First-principles data

HSE06 on r2SCAN geometries gives an H on metal at an O vacancy holding one H (charge -1; with two electrons trapped on metals) in InGaZnO₄ in a low-density amorphous state at 5.24 g/cm³ (remark: such values missed their lab check, which had only other elements; a learned potential made the glass; some sites may ionize in a larger cell; some sites include a lasting rearrangement of the glass; most sites are probably less stable than at charge +1) an unsigned quadrupolar coupling C_Q of the ²H nucleus, average of 24 sites of 0.070 MHz, a magnitude of the ²H NQCC C_Q, lowest of 24 sites of 0.041 MHz, a ²H quadrupole coupling e²qQ/h (C_Q), largest magnitude among 24 sites of 0.098 MHz, a standard deviation (1σ) of the magnitude of the ²H quadrupolar coupling constant C_Q over 24 sites of 0.015 MHz, a size of the quadrupole coupling C_Q of ²H (mean over the 4 sites where it's bonded to 1 Ga) of 0.078 MHz and a size of the quadrupole coupling C_Q of ²H (mean over the 9 sites where it's bonded to 1 Ga and 1 Zn) of 0.072 MHz.